Computed values

compound & space group & system & functional & remark & relaxed work of separation (both faces together) [J/m²] \\
\hline
copper & Fm$\bar{3}$m & cleavage along a (111) plane doped with As at Cu sites, Γ_As = 4.52 nm⁻² (1 per 4 primitive 2D cells), cell charge q = 0, cleaved between atomic planes spaced by 2.06 Å & DFT (r2SCAN) & not checked against measurements & 2.22 \\